H_O in the TiN(001)–m-HfO₂(010)–TiN(001) capacitor stack, 3-fold Hf-coordinated site in m-HfO₂, 9.9 Å from the electrode's outermost plane at interface 1, 9.4×10¹³ cm⁻²; HSE (remark: one site in one model; not checked against measurements); E_f(EF,electrode) relative to molecular H₂ and molecular O₂: 5.72 eV